First-principles data

| formula | system | theory | remark | harmonic wavenumber [1/cm] |
|---|---|---|---|---|
| amorphous SiO2 with 4.1 OH per nm² | band of the bend of OH bonded to Si (one mode per cell) at the reacting site before the step O-H* + (O)2HfCl2* → (O)3HfCl* + HCl (earlier: HfCl4 binds at O-H and loses Cl as HCl, then the grafted group loses Cl as HCl to another O-H), 1.5 nm² cell | PBEsol | such values missed their lab check in r2SCAN+rVV10; one small patch, and a learned potential made the glass | 887 |